formula & space group & system & functional & remark & result & experiment \\
\hline
W$_{16}$Mo$_{15}$Sb & Immm & - & r2SCAN & - & formation energy from the elements 0.0 eV/atom & - \\
ordered In$_{0.4}$Ga$_{0.6}$Sb$_{0.6}$As$_{0.4}$ & Imm2 & - & G0W0 from r2SCAN (with r2SCAN's spin-orbit coupling added) & - & calculated E$_g$^dir (G0W0+SOC) 0.33 eV; calculated G₀W₀+SOC gap difference E$_g$(direct) − E$_g$(fundamental) 0.00 eV & - \\
Ba$_2$ScMoO$_6$ & I4/mmm & - & r2SCAN+U & - & total magnetic moment per atom 0.0 μB per atom & - \\
La$_4$Ir$_3$ & I$\bar{4}$3d & - & r2SCAN+rVV10 & - & B$_0$ 77 GPa & - \\
TlNdSe$_2$ & R$\bar{3}$m & - & r2SCANh & 4f moments left out & total magnetic moment per atom 0.0 μB per atom & - \\
YCuZr$_2$O$_6$ & R$\bar{3}$m & - & the study of doping limits (r2SCAN, against HSE06's band edges) & - & VBM-referenced Fermi energy at the hole-doping limit 1.19 eV; n-type doping limit below the conduction band minimum 2.85 eV & - \\
CdSiP$_2$ (cadmium silicon diphosphide) & Pna2$_1$ & - & r2SCAN & - & formation energy from the elements -0.3 eV/atom & CdSiP2 (I-42d): formation enthalpy = -108.8 kJ/mol \\
NaBa$_4$Lu$_3$H$_6$O$_6$ & R$\bar{3}$ & - & r2SCAN & - & total magnetic moment per atom 0.0 μB per atom & - \\
PbF$_3$ & P2/c & - & HSE06+D3 & - & calculated minimum direct band gap 3.57 eV; calculated band gap with SOC 3.38 eV; crystallographic density D$_x$ 7.86 g/cm³; energy relative to the most stable decomposition products 7 meV per atom & - \\
Ca$_4$Y$_2$WO$_8$F$_4$ & P$\bar{1}$ & - & r2SCAN+rVV10 & - & modulus of rigidity (G) 59 GPa; Young's modulus of elasticity 151 GPa & - \\
BiMg$_2$TaO$_6$(11$\bar{2}$6) surface & R3 & - & r2SCAN & - & γ$_{surf}$ 1.1 J/m2 & - \\
OsIrAl$_3$(001) surface & Cmcm & - & RPBE & - & CO adsorption energy (RPBE) -2.29 eV & - \\
Hf$_{10}$PdC$_8$S$_4$(001) surface & P2/m & - & r2SCAN & - & γ$_{surf}$ 0.5 J/m2 & - \\
In(HF)(HF$_2$)F$_2$ & P$\bar{1}$ & - & G0W0 from r2SCAN (with r2SCAN's spin-orbit coupling added) & - & calculated E$_g$^dir (G0W0+SOC) 9.91 eV; calculated G₀W₀+SOC gap difference E$_g$(direct) − E$_g$(fundamental) 0.07 eV & - \\
Ca4Ti3O10 & Pbca & - & r2SCAN & - & crystallographic density D$_x$ 3.88 g/cm³; energy relative to the most stable decomposition products 7 meV per atom; atomization energy per atom 6.40 eV/atom & - \\
Sr$_9$In$_2$As$_6$Te$_3$ & C2/m & - & HSE06 & - & calculated band-gap energy 1.4 eV & - \\
Ce$_3$Ge$_2$Si & Cmcm & - & HSE06 & - & calculated band-gap energy 0.0 eV & - \\
Dy$_3$CdO$_2$(BH$_4$)$_2$Br$_4$F & P3 & - & r2SCAN+rVV10 & - & minimum splitting between the top two valence bands near the VBM 0.00 eV; minimum eigenvalue of the hole effective-mass tensor 1.82 m₀; magnitude of the exchange splitting of the valence band edge 0.00 eV; energy separation between the highest and second-highest valence bands at the VBM k-point 0.00 eV & - \\
Li$_{10}$Mg(PO$_4$)$_4$(013) surface & Pm & - & r2SCAN & may be polar & γ$_{surf}$ 0.7 J/m2 & - \\
BeCN$_2$ & P$\bar{1}$ & - & r2SCAN & - & total magnetic moment per atom 0.0 μB per atom & - \\
ordered Cs$_{0.5}$Li$_{0.5}$Mg$_3$B$_7$F$_{28}$ & P$\bar{3}$ & - & r2SCAN & - & formation energy from the elements -3.3 eV/atom & - \\
Zr$_8$C$_7$Te$_2$(0001) surface & P$\bar{3}$m1 & - & r2SCAN & - & γ$_{surf}$ 0.0 J/m2 & - \\
ordered Hg$_{0.6}$Zn$_{0.4}$BeTe$_2$ & I$\bar{4}$2d & - & r2SCAN & - & modulus of rigidity (G) 27 GPa; Young's modulus of elasticity 70 GPa & - \\
Hf$_7$AsO$_{16}$(100) surface & P1 & - & r2SCAN & - & γ$_{surf}$ 1.1 J/m2 & - \\
Co$_{27}$Ag$_{20}$Ge$_{25}$Si & P$\bar{6}$2m & - & r2SCAN & - & formation energy from the elements 0.0 eV/atom & - \\
PdPt$_3$Sn$_4$S$_4$ & Pca2$_1$ & - & r2SCAN+rVV10 & - & formation energy from the elements -0.7 eV/atom & - \\
TaW$_2$CoB$_3$ & Cmcm & - & r2SCAN & the magnetic order is undecided & largest atom-resolved magnetic moment 0.45 Bohr magnetons; magnetisation μ$_{0M}$ 0.09 T; Fermi-level spin polarization magnitude 2 %; ferromagnetic stabilization energy relative to the lowest competing magnetic order 5 meV per magnetic atom & - \\
Li3Ga5N6 & Cm & (010) surface & r2SCAN & - & γ$_{surf}$ 1.6 J/m2 & - \\
La$_4$Ti$_3$O$_{12}$ & R$\bar{3}$ & - & r2SCAN & - & crystallographic density D$_x$ 6.32 g/cm³; energy relative to the most stable decomposition products 9 meV per atom; atomization energy per atom 7.01 eV/atom & - \\
Ta$_6$NiOs(111) surface & Pm$\bar{3}$ & no spin & r2SCAN & - & electron work function 3.9 eV & - \\
Y2Ru2Sn & Immm & (101) surface & r2SCAN & - & γ$_{surf}$ 1.5 J/m2 & - \\
ThPtIn & P-62m & (11-21) surface & r2SCAN & - & r2SCAN molecular adsorption energy of CH$_4$ -0.24 eV & - \\